When Br1 Cl1 I1 La1 (space group #2) is calculated with HSE, the calculated E_g (direct) is 3.993 eV. We ran HSE on post-perovskite magnesium metasilicate (at 1.5 GPa) and found that its calculated E_g (direct) is 7.190 eV and its median of the energy distribution of optical transitions is 15.84 eV. As measured, MgSiO3 (enstatite, Pbca) at ambient pressure has a band gap of 8.8 eV (300 K, normal-incidence specular reflectance). When ordered In0.8Al0.2P0.8As0.2 (space group #119) is calculated with HSE, the calculated E_g (direct) is 1.530 eV. We ran HSE06+D3(BJ) on C2H5N7O4 (space group #14) (at 0.5 GPa) and found that its calculated E_g (direct) is 3.418 eV. We ran CAM-B3LYP on C4H9N (space group P21/c) and found that its calculated E_g (direct) is 8.651 eV. We ran DD-r²SCANH on C8H10BrNO (space group #2) and found that its calculated E_g (direct) is 5.404 eV. We ran WC on ordered HfSn0.5Ge0.5O4 (space group #119) and found that its calculated E_g (direct) is 3.232 eV. We ran DD-PBE0 on dialuminium titanium pentaoxide (space group #58) (at 10 GPa) and found that its calculated E_g (direct) is 6.750 eV.